First-principles data

## NbRu<sub>3</sub> (space group I4/mmm), (100) facet, 5.8 Å film
optB88-vdW results
work function: 4.8 eV

## YSc<sub>2</sub>ZrSb<sub>2</sub> (space group I4mm), (100) facet, 8.3 Å film
HSE12s results
work function: 3.4 eV

## Zr<sub>5</sub>Ru<sub>4</sub>Ni (space group P4/mmm), (110) facet, 6.8 Å film
r2SCAN+rVV10 results
work function: 4.3 eV

## CuI2Br (space group P21/m), (001) surface, 10.3 Å film
r²SCAN results
work function: 5.6 eV